amorphous SiO2 with 4.1 OH per nm², bis(ethylcyclopentadienyl)ruthenium adsorbed on a full inhibitor layer of (dimethylamino)trimethylsilane (bound by SiMe3(NMe2) + H* → SiC3H9* + C2H7N; 2.8 per nm²), 1.45 nm² cell
functional: r2SCAN+rVV10
remark: one patch of a glass that a learned potential made; the slab has a lower form
minimum H(molecule)–O(surface) distance: 2.41 Å
z(Ru, precursor) − z(top heavy atom, undisturbed layer): 1.5 Å
net Bader charge of the adsorbed molecule: 0.00 e